[r2SCAN] YRh4GaSn2 (space group R-3m): Drude plasma energy ħΩ_p = 4.14 eV, Fermi velocity vF (rms) = 4.76 ×10⁵ m/s, ρ0λ product = 16.2 ×10⁻¹⁶ Ω m², lowest Drude plasma frequency = 2.69 eV, maximum plasma frequency = 4.71 eV, resistivity–mean free path product along the best axis = 12.7 ×10⁻¹⁶ Ω m²
[r2SCAN] GaV6Si (space group Pm-3): Drude plasma energy ħΩ_p = 3.42 eV, Fermi velocity vF (rms) = 2.51 ×10⁵ m/s, ρ0λ product = 11.4 ×10⁻¹⁶ Ω m², spin polarization of the current = -19 %
[r2SCAN] SnAg4La (space group F-43m): Drude plasma energy ħΩ_p = 4.17 eV, Fermi velocity vF (rms) = 5.57 ×10⁵ m/s, ρ0λ product = 16.4 ×10⁻¹⁶ Ω m²
[r2SCAN] PdAg3F8 (space group R-3m): Drude plasma energy ħΩ_p = 1.26 eV, Fermi velocity vF (rms) = 1.48 ×10⁵ m/s, ρ0λ product = 48.3 ×10⁻¹⁶ Ω m², lowest Drude plasma frequency = 1.12 eV, maximum plasma frequency = 1.33 eV, resistivity–mean free path product along the best axis = 46.9 ×10⁻¹⁶ Ω m²
[r2SCAN] Al2NiLa8 (space group C2/m): Drude plasma energy ħΩ_p = 2.39 eV, Fermi velocity vF (rms) = 2.57 ×10⁵ m/s, ρ0λ product = 23.7 ×10⁻¹⁶ Ω m², lowest Drude plasma frequency = 2.02 eV, maximum plasma frequency = 2.60 eV, resistivity–mean free path product along the best axis = 20.1 ×10⁻¹⁶ Ω m²
[r2SCAN+rVV10] Ba2GeBi5 (space group I4mm): Drude plasma energy ħΩ_p = 3.28 eV, Fermi velocity vF (rms) = 4.70 ×10⁵ m/s, ρ0λ product = 23.9 ×10⁻¹⁶ Ω m², lowest Drude plasma frequency = 1.70 eV, maximum plasma frequency = 3.83 eV, resistivity–mean free path product along the best axis = 18.0 ×10⁻¹⁶ Ω m²
[r2SCAN+rVV10] NiCo5La12 (space group C2/m): Drude plasma energy ħΩ_p = 2.90 eV, Fermi velocity vF (rms) = 3.24 ×10⁵ m/s, ρ0λ product = 20.4 ×10⁻¹⁶ Ω m², lowest Drude plasma frequency = 2.20 eV, maximum plasma frequency = 3.28 eV, resistivity–mean free path product along the best axis = 16.7 ×10⁻¹⁶ Ω m²
[r2SCAN] Ru2SmCP (space group Cmcm): Drude plasma energy ħΩ_p = 3.06 eV, Fermi velocity vF (rms) = 4.24 ×10⁵ m/s, ρ0λ product = 23.7 ×10⁻¹⁶ Ω m², lowest Drude plasma frequency = 2.24 eV, maximum plasma frequency = 3.86 eV, resistivity–mean free path product along the best axis = 15.5 ×10⁻¹⁶ Ω m²
[r2SCAN] GaZn5Ag4 (space group P4/mmm): Drude plasma energy ħΩ_p = 8.17 eV, Fermi velocity vF (rms) = 12.0 ×10⁵ m/s, ρ0λ product = 9.69 ×10⁻¹⁶ Ω m², lowest Drude plasma frequency = 7.91 eV, maximum plasma frequency = 8.30 eV, resistivity–mean free path product along the best axis = 9.14 ×10⁻¹⁶ Ω m²
[r2SCAN] Ga2LaCa (space group Amm2): Drude plasma energy ħΩ_p = 2.39 eV, Fermi velocity vF (rms) = 2.91 ×10⁵ m/s, ρ0λ product = 26.4 ×10⁻¹⁶ Ω m², lowest Drude plasma frequency = 1.91 eV, maximum plasma frequency = 2.74 eV, resistivity–mean free path product along the best axis = 20.3 ×10⁻¹⁶ Ω m²
[r2SCAN] Ni9GaB8 (space group Cmcm): Drude plasma energy ħΩ_p = 1.94 eV, Fermi velocity vF (rms) = 1.59 ×10⁵ m/s, ρ0λ product = 22.6 ×10⁻¹⁶ Ω m², lowest Drude plasma frequency = 1.83 eV, maximum plasma frequency = 2.01 eV, resistivity–mean free path product along the best axis = 21.5 ×10⁻¹⁶ Ω m²
[r2SCAN] BaAg3Ga (space group Fmm2): Drude plasma energy ħΩ_p = 3.45 eV, Fermi velocity vF (rms) = 4.96 ×10⁵ m/s, ρ0λ product = 23.4 ×10⁻¹⁶ Ω m², lowest Drude plasma frequency = 3.20 eV, maximum plasma frequency = 3.61 eV, resistivity–mean free path product along the best axis = 21.4 ×10⁻¹⁶ Ω m²
[r2SCAN] GaRh3Ni3 (space group R-3): Drude plasma energy ħΩ_p = 3.13 eV, Fermi velocity vF (rms) = 2.22 ×10⁵ m/s, ρ0λ product = 14.1 ×10⁻¹⁶ Ω m², lowest Drude plasma frequency = 2.63 eV, maximum plasma frequency = 3.36 eV, resistivity–mean free path product along the best axis = 13.2 ×10⁻¹⁶ Ω m²
[r2SCAN] Au4ZnSn (space group P2/m): Drude plasma energy ħΩ_p = 6.97 eV, Fermi velocity vF (rms) = 11.1 ×10⁵ m/s, ρ0λ product = 11.9 ×10⁻¹⁶ Ω m², lowest Drude plasma frequency = 6.73 eV, maximum plasma frequency = 7.20 eV, resistivity–mean free path product along the best axis = 11.4 ×10⁻¹⁶ Ω m²
[r2SCAN] Ta3WMo (space group C2/m): Drude plasma energy ħΩ_p = 5.93 eV, Fermi velocity vF (rms) = 5.52 ×10⁵ m/s, ρ0λ product = 8.46 ×10⁻¹⁶ Ω m², lowest Drude plasma frequency = 5.54 eV, maximum plasma frequency = 6.32 eV, resistivity–mean free path product along the best axis = 7.60 ×10⁻¹⁶ Ω m²
[r2SCAN] ZnRuLa3 (space group P-1): Drude plasma energy ħΩ_p = 2.42 eV, Fermi velocity vF (rms) = 2.94 ×10⁵ m/s, ρ0λ product = 26.3 ×10⁻¹⁶ Ω m², lowest Drude plasma frequency = 2.09 eV, maximum plasma frequency = 2.60 eV, resistivity–mean free path product along the best axis = 23.5 ×10⁻¹⁶ Ω m²